| crystal | system | theory | remark | result |
|---|---|---|---|---|
| Si(001) with an overlayer of SiO2 (model 3) | O atom (bonded to 1 Si at 1.53 Å; 0.0 Å from the defect's centre; 5.5 Å into the amorphous SiO2 from the interface) at an O dangling bond (backed by one Si) (charge -1; 5.5 Å into the amorphous SiO2 from the interface) in a stack | r2SCAN ΔSCF on HSE06 geometries | atoms' shifts narrowly missed their lab check; one small model of the interface | O 1s chemical shift from the average binding energy in the bulk-like region of the amorphous SiO2 in the absence of the defect -5.37 eV |
| CH3NHCH2_ads → CH3NHCH_ads + H_ads on silicon-terminated CoSi2(111) | - | rev-vdW-DF2 | this method missed its lab check | activation energy (Ea) relative to the adsorbed reactant state 0.57 eV |
| MoO2Br2 + SiCl3 → MoO2Br + SiBrCl3 (abstraction, gas phase) | - | ωB97M-V//ωB97X-D3(BJ) | this method missed its lab check on transition metals' reaction enthalpies | 298 K reaction enthalpy -53.4 kJ mol⁻¹; ΔGr at 1 bar and 100 °C -56.4 kJ mol⁻¹; ΔGr at 1 bar and 200 °C -57.2 kJ mol⁻¹; ΔGr at 1 bar and 300 °C -58.0 kJ mol⁻¹; ΔGr at 1 bar and 400 °C -58.8 kJ mol⁻¹ |
| dissociation of adsorbed SiH3CH3 into adsorbed CH3 and SiH3 on the Si-terminated (112) surface of tetragonal MoSi2 | - | rev-vdW-DF2 | not checked against measurements | energy change of the surface reaction, each species adsorbed on its own -1.09 eV |
| amorphous HfO2 surface with an OH density of 6.7 nm⁻² | tricarbonyl(trimethylenemethane)ruthenium adsorbed on a full inhibitor layer of (dimethylamino)trimethylsilane (bound by SiMe3(NMe2) + H* → SiC3H9* + C2H7N; 2.5 per nm²), less one molecule per cell,, surface cell area 1.19 nm², p = 10 Pa | transition-state theory on ωB97M-V//r2SCAN+rVV10 | not checked against measurements; one patch of a glass that a learned potential made; with estimated vibrations | log10(equilibrium coverage) of the molecularly adsorbed species at 250 °C, as a fraction of sites and with reactions neglected -6.3 |
| theta-aluminum(III) oxide | point defect V_{Al}, charge -2, spin 1/2, on the Al site with 4 O at a mean 1.77 Å, about Cs symmetry, nucleus: Al with 4 O at 1.75 to 1.77 Å, 4.31 Å from the atom with the most spin, mean of 2 alike | DD-PBE0 on HSE06 geometries | the sign means little, as η is near 1 | aluminum-27 nuclear quadrupole coupling eQV_zz/h 5.54 MHz |
| hydroxylated bixbyite Y2O3(111) surface with 3.1 bridging OH groups per nm² | - | PBEsol ΔSCF on r2SCAN+rVV10 geometries | its lab check passed, but had no case like this | EB(O 1s) (interior site ~4 Å deep, E_vac = 0, calibrated to one experimental line) 533.15 eV |
| a-Si3N4 surface bearing 4.3 NH2 groups and 4.3 NH groups per nm² | reaction MeSO3H → CH3SO3* + H* (MeSO3H = methanesulfonic acid), surface cell area 1.16 nm², p = 10 Pa | transition-state theory on r2SCAN+rVV10 | this method missed its lab check on sticking probabilities; its edge-sharing tetrahedra may be unusually reactive; no saddle was found; one patch of a glass that a learned potential made; the product can fall back, so it assumes a further step that takes 1 s; the slab has a lower form | log10(r_net / s⁻¹) per site at 150 °C, competing reactions neglected 4.4; log10(r_net / s⁻¹) per site at 250 °C, competing reactions neglected 3.3; log10(r_net / s⁻¹) per site at 350 °C, competing reactions neglected 0.6; log10(r_net / s⁻¹) per site at 450 °C, competing reactions neglected -1.4 |
| gas-phase dissociation BH(NHMe)2 → B(NHMe)2 + H | - | B2GP-PLYP-D3(BJ)//ωB97X-D3(BJ) | not checked against measurements | BDE(0 K) 4.51 eV |
| a-InGaZnO4 at a low density of 5.24 g/cm³ | O atom (bonded to 2 In and 1 Zn at 1.92 to 2.09 Å), defect-free, melt-quenched sample 2 | r²SCAN | such values missed their lab check; a learned potential made the glass | ¹⁷O NMR quadrupolar coupling parameter C_Q 5.29 MHz; quadrupolar asymmetry 0.67 |
| gas-phase reaction Al(N(CH3)2)2(dmap) → Al(CH3N(CH2)CH2CH(CH3)O)(N(CH3)2) + HN(CH3)2 | dmap: 1-dimethylamino-2-propoxide | ωB97M(2)//PBE0-D3(BJ) | not checked against measurements | ΔH_298K of reaction 190.6 kJ mol⁻¹ |
| a-MgAl2O4 | reaction Al-O + H2O → Al-OH + H-O of one molecule with one Al-O bond, single site picked for low TS energy, d(Al–O) = 1.84 Å, attacked Al coordination 5 O, leaving O coordination 2 Al + 1 Mg, angles to the bond at that O = 94°, 141° | transition-state theory on r2SCAN+rVV10 | not checked against measurements; a learned potential made the glass; other bonds change too; includes the molecule's move from another atom, where it may react more easily; leaves out any barrier to the bond's final parting; no tunnelling or back reaction | decadic logarithm of the kinetic prefactor in s⁻¹ with the zero-point vibrational term at 25 °C 14.4; decadic logarithm of the kinetic prefactor in s⁻¹ with the zero-point vibrational term at 400 °C 13.6; decadic logarithm of the kinetic prefactor in s⁻¹ with the zero-point vibrational term at 900 °C 13.4 |
| one K atom on substrate-free monolayer 1H-MoS2 with one vacant Mo site | - | r2SCAN+rVV10 | this method missed its lab check | binding energy at the most stable site, relative to the free atom (positive = bound) 3.59 eV; transition-state energy relative to the isolated atom, for passage through the sheet -0.83 eV; energy at the most stable site relative to bulk K -2.67 eV; energy at the through-sheet saddle point with respect to bulk potassium 0.09 eV; relative energy of the deepest site (zero: adatom on pristine sheet) -1.65 eV; ΔETS for passing through the sheet (ref. adatom on pristine sheet) 1.11 eV |
| gaseous tetrakis(dimethylamido)molybdenum (Mo(NMe2)4) | N atom (bonded to 2 C and Mo; one of 4 alike), isolated molecule | RPBE ΔSCF on r2SCAN+rVV10 geometries | its lab check passed, but lacked some of these elements | N 1s core-electron binding energy (CEBE) relative to vacuum after calibration to a single measured line 403.03 eV; EB(N 1s) − EB(N 1s of N bonded to 3 H in gas-phase NH3) -2.49 eV |
| transition state of the gas-phase ligand exchange Ni(EtCp)2 + AlH3 → NiH(EtCp) + AlH2(EtCp) | step 1 of 2 on the triplet surface | ωB97X-D3(BJ) | - | imaginary frequency magnitude 182 cm⁻¹; Hirshfeld charge of the first reactant fragment 0.27 e; net unpaired spin population on the atoms from the first reactant 1.98 |
| amorphous In-Zn oxide (In:Zn = 5:1) | O atom (of a hydroxyl; neighbours Zn at 2.03 Å (which has 5 O), In at 2.18 Å (6 O), In at 2.36 Å (6 O); H at 1.000 Å; 1.0 Å from the defect) at interstitial H (charge -1; as a hydroxyl; nearest metals Zn at 2.5 Å, In at 2.6 Å, In at 2.8 Å, In at 2.9 Å and In at 2.9 Å) | LAK on r2SCAN geometries | such values missed their lab check; a learned potential made the glass; it may ionize in a larger cell; metals trap two of the electrons, and in HSE06 such forms are almost never as stable as charge +1; includes a lasting rearrangement of the glass | ¹⁷O NMR quadrupolar coupling parameter C_Q -3.96 MHz; quadrupolar asymmetry 0.54 |